crystal & space group & method & result \\
\hline
Ca$_{5}$Ta$_{4}$O$_{15}$ & P$\bar{3}$m1 & r²SCAN & mean Bader atomic volume of calcium 12.7 Å³; mean Bader atomic volume of tantalum 8.9 Å³; mean Bader atomic volume of oxygen 13.8 Å³ \\
Mg$_{2}$Ga$_{7}$Al$_{2}$ & P$\bar{1}$ & r²SCAN & mean Bader atomic volume of magnesium 8.2 Å³; mean Bader atomic volume of gallium 23.7 Å³; mean Bader atomic volume of aluminum 13.4 Å³ \\
Na2Pb3S4 & C2/m & r2SCAN+rVV10 & mean Bader atomic volume of sodium 10.3 Å³; mean Bader atomic volume of lead 28.9 Å³; mean Bader atomic volume of sulfur 34.2 Å³ \\
BaAlSn$_{3}$ & I4mm & r²SCAN & mean Bader atomic volume of barium 29.2 Å³; mean Bader atomic volume of aluminum 16.7 Å³; mean Bader atomic volume of tin 34.3 Å³ \\
ordered TaW$_{2.5}$Mo$_{0.5}$ & Pbam & r²SCAN & mean Bader atomic volume of tantalum 14.2 Å³; mean Bader atomic volume of tungsten 17.2 Å³; mean Bader atomic volume of molybdenum 16.1 Å³ \\
YPd$_{4}$Ge$_{12}$ & Im$\bar{3}$ & r²SCAN & mean Bader atomic volume of yttrium 17.7 Å³; mean Bader atomic volume of palladium 19.2 Å³; mean Bader atomic volume of germanium 18.8 Å³ \\
Rh$_{3}$Zn$_{3}$Ga & Cmmm & r²SCAN & mean Bader atomic volume of rhodium 16.8 Å³; mean Bader atomic volume of zinc 12.8 Å³; mean Bader atomic volume of gallium 13.2 Å³ \\
ordered Sr$_{0.5}$Ca$_{0.5}$Sn & P4/mmm & r²SCAN & mean Bader atomic volume of strontium 20.1 Å³; mean Bader atomic volume of calcium 15.9 Å³; mean Bader atomic volume of tin 41.8 Å³ \\
C18H18GeSn & P-1 & r2SCAN+rVV10 & mean Bader atomic volume of tin 21.4 Å³; mean Bader atomic volume of germanium 20.8 Å³; mean Bader atomic volume of carbon 11.9 Å³; mean Bader atomic volume of hydrogen 7.5 Å³ \\
ReCO$_{4}$N$_{3}$H$_{6}$ & P$\bar{1}$ & r2SCAN+rVV10 & mean Bader atomic volume of rhenium 11.4 Å³; mean Bader atomic volume of carbon 4.0 Å³; mean Bader atomic volume of oxygen 17.2 Å³; mean Bader atomic volume of nitrogen 15.7 Å³; mean Bader atomic volume of hydrogen 2.8 Å³ \\
CaLa$_{2}$Sn$_{2}$ & P4/mbm & r²SCAN & mean Bader atomic volume of calcium 17.0 Å³; mean Bader atomic volume of lanthanum 29.3 Å³; mean Bader atomic volume of tin 41.7 Å³ \\
CoSCl & C2/m & r2SCAN+rVV10 & mean Bader atomic volume of cobalt 9.1 Å³; mean Bader atomic volume of sulfur 21.4 Å³; mean Bader atomic volume of chlorine 22.0 Å³ \\